| Crystal | Case | Method | Remark | Result |
|---|---|---|---|---|
| wet-etch step in which HF and H3O⁺ in water jointly break the Al-O bond of the Al2O3 cluster model Al(OH)F(H2O)-OAl(OH)2(H2O) | 3 more waters included explicitly, 1 mol dm⁻³ etchant with its components already associated, metal first takes up the new ligand | PBE0-D3(BJ)/SMD//B3LYP-D4 | this method missed its lab check; the change with temperature is unreliable; the metal has fewer neighbors than in many solids, so may react far more easily than its film; the metal may hold too few waters; ωB97M-V's barriers on metals are below measured ones; forms with a further bridge, which can be much lower, were left out | log10 of the Eyring rate constant per bond (s⁻¹) at 80 °C and 1 M preassociated etchant 5.8 |
| Si-N hydrolysis step in acidic wet etching of SiCN (modeled by the Si(NH2)3-NHCH3 cluster) with aqueous H3O⁺ | with 3 extra explicit water molecules and 1 M etchant, via an associative route | r2SCAN-D4/SMD//B3LYP-D4 | this method missed its lab check; the change with temperature is unreliable; probably overstates the barrier, as another protonated group would leave first; ωB97M-V's Si-N barriers are far below those from measured etch rates | lg(k/s⁻¹) per bond from Eyring theory at 80 °C and c(etchant) = 1 mol/L 6.6; lg(k/s⁻¹) per bond from Eyring theory at 160 °C and c(etchant) = 1 mol/L 8.0 |
| wet-etch step in which aqueous OH⁻ breaks the Si-O bond of the SiO2 cluster model Si(OH)3-OSi(OH)3 | with 6 extra explicit water molecules and 1 M etchant, via an associative route | LC-ωPBE-D3(BJ)/SMD//B3LYP-D4 | this method missed its lab check; the change with temperature is unreliable | lg(k/s⁻¹) per bond from Eyring theory at 80 °C and c(etchant) = 1 mol/L 3.7 |
| rupture of the Si–F bond in Si(OH)3-F by hydrolysis in aqueous medium with HF as promoter | with 3 extra explicit water molecules and 1 M etchant, via an associative route | LC-ωPBE-D3(BJ)/SMD//B3LYP-D4 | this method missed its lab check; the change with temperature is unreliable | lg(k/s⁻¹) per bond from Eyring theory at 80 °C and c(etchant) = 1 mol/L -0.2 |
| the aqueous cleavage of the Si-O bond of Si(CH2NH2)(OH)2-OSiH3 (a cluster model of a low-k film or a silane's monolayer) by HF with H3O⁺ | 3 further explicit waters, etchant at 1 mol/L, its parts already together, associative path | LC-ωPBE-D3(BJ)/SMD//B3LYP-D4 | this method missed its lab check; the change with temperature is unreliable | log10 of the Eyring rate constant per bond (s⁻¹) at 80 °C and 1 M preassociated etchant 9.5 |
| breaking of the Si-N bond in a cluster model of SiCN, Si(NH2)3-N(CH3)2, on reaction with F⁻ in the aqueous phase | with 3 extra explicit water molecules and 1 M etchant, via an associative route | ωB97M-V/C-PCM//B3LYP-D4 | this method missed its lab check; the change with temperature is unreliable; ωB97M-V's Si-N barriers are far below those from measured etch rates | lg(k/s⁻¹) per bond from Eyring theory at 80 °C and c(etchant) = 1 mol/L -0.3 |
| the aqueous oxidation of the In-As bond of InCl2(H2O)-AsH2 (a cluster model of InAs) by H2O2 | 3 further explicit waters, etchant at 1 mol/L, multistep oxidation | ωB97M-V/C-PCM//B3LYP-D4 | this method missed its lab check; the change with temperature is unreliable; B3LYP-D4 and ωB97M-V disagree, so the saddle may be misplaced; probably too high, as this functional overestimates saddles with a long O-O bond; the metal has fewer neighbors than in many solids, so may react far more easily than its film; the metal may hold too few waters; ωB97M-V's barriers on metals are below measured ones | lg(k/s⁻¹) per bond from Eyring theory at 80 °C and c(etchant) = 1 mol/L -5.7 |
| aqueous cleavage of the Hf-O bond of Hf(OH)3-OY(OH)2(H2O) (a cluster model of doped or mixed HfO2) by acid hydrolysis with H3O⁺ | explicit solvation by 3 extra waters, 1 molar etchant, hydrolytic mechanism | PBE0-D3(BJ)/SMD//B3LYP-D4 | this method missed its lab check; the change with temperature is unreliable; the metal has fewer neighbors than in many solids, so may react far more easily than its film; the metal may hold too few waters; ωB97M-V's barriers on metals are below measured ones; forms with a further bridge, which can be much lower, were left out | lg(k/s⁻¹) per bond from Eyring theory at 80 °C and c(etchant) = 1 mol/L 7.3; lg(k/s⁻¹) per bond from Eyring theory at 160 °C and c(etchant) = 1 mol/L 8.4 |
| the aqueous oxidation of the Si-Si bond of Si(SiH3)F2-SiH3 (a cluster model of silicon) by H2O2 with H3O⁺ | 3 further explicit waters, etchant at 1 mol/L, its parts already together, multistep oxidation | ωB97M-V/C-PCM//B3LYP-D4 | this method missed its lab check; the change with temperature is unreliable | log10 of the Eyring rate constant per bond (s⁻¹) at 80 °C and 1 M preassociated etchant -4.3 |
| breaking of the Si-Ge bond in a cluster model of SiGe, SiH2(OH)-Ge(GeH3)3, on reaction with HF in the aqueous phase | with 3 extra explicit water molecules and 1 M etchant, via an associative route | LC-ωPBE-D3(BJ)/SMD//B3LYP-D4 | this method missed its lab check; the change with temperature is unreliable; ωB97M-V's barriers for Ge and SiGe are far above those from measured etch rates | lg(k/s⁻¹) per bond from Eyring theory at 80 °C and c(etchant) = 1 mol/L 0.6 |
| breaking of the Ge-Si bond in a cluster model of SiGe, GeH(GeH3)(SiH3)-SiH3, on reaction with HF in the aqueous phase | reactants plus 3 explicit H2O, etchant conc. 1 M, direct non-adduct route | ωB97M-V/C-PCM//B3LYP-D4 | this method missed its lab check; the change with temperature is unreliable; ωB97M-V's barriers for Ge and SiGe are far above those from measured etch rates | lg(k/s⁻¹) per bond from Eyring theory at 80 °C and c(etchant) = 1 mol/L -16.7 |
| the aqueous oxidation of the Si-H bond of Si(GeH3)2(OH)-H (a cluster model of SiGe) by HO2⁻ | 3 further explicit waters, etchant at 1 mol/L, multistep oxidation | PBE0-D3(BJ)/SMD//B3LYP-D4 | this method missed its lab check; the change with temperature is unreliable | lg(k/s⁻¹) per bond from Eyring theory at 80 °C and c(etchant) = 1 mol/L 4.3 |
| water attack on cluster-modeled SiO2 (Si(OSiH3)(OH)2-OSiH3) with Si-O bond rupture in aqueous solution | associative pathway in pure water, 3 extra explicit H2O | DLPNO-CCSD(T)/CBS//B3LYP-D4 plus ωB97M-V/SMD solvation | this method missed its lab check; the change with temperature is unreliable | log10 of the Eyring rate constant per bond (s⁻¹) in pure water at 80 °C -3.5; log10 of the Eyring rate constant per bond (s⁻¹) in pure water at 160 °C -2.4 |
| the aqueous oxidation of the Ge-Si bond of Ge(SiH3)(OH)2-SiH3 (a cluster model of SiGe) by H2O2 | no further explicit waters, etchant at 1 mol/L, one-step oxidation | r2SCAN-D4/SMD//B3LYP-D4 | this method missed its lab check; the change with temperature is unreliable; B3LYP-D4 and ωB97M-V disagree, so the saddle may be misplaced; a lower path may exist; ωB97M-V's barriers for Ge and SiGe are far above those from measured etch rates | lg(k/s⁻¹) per bond from Eyring theory at 80 °C and c(etchant) = 1 mol/L -1.4 |
| the aqueous cleavage of the Si-N bond of Si(NHSiH3)2(OH)-NHSiH3 (a cluster model of silicon nitride) by NH3 | 3 further explicit waters, etchant at 1 mol/L, associative path | r2SCAN-D4/SMD//B3LYP-D4 | this method missed its lab check; the change with temperature is unreliable; ωB97M-V's Si-N barriers are far below those from measured etch rates | lg(k/s⁻¹) per bond from Eyring theory at 80 °C and c(etchant) = 1 mol/L -1.7 |
| aqueous cleavage of the Si-O bond of Si(CH3)3-OSi(OH)3 (a cluster model of a silylated oxide or low-k film) by acid hydrolysis with H3O⁺ | reactants plus 3 explicit H2O, etchant conc. 1 M, direct non-adduct route | LC-ωPBE-D3(BJ)/SMD//B3LYP-D4 | this method missed its lab check; the change with temperature is unreliable; probably too high, as the hydronium must stay beside the bond | lg(k/s⁻¹) per bond from Eyring theory at 80 °C and c(etchant) = 1 mol/L -3.3; lg(k/s⁻¹) per bond from Eyring theory at 160 °C and c(etchant) = 1 mol/L -2.0 |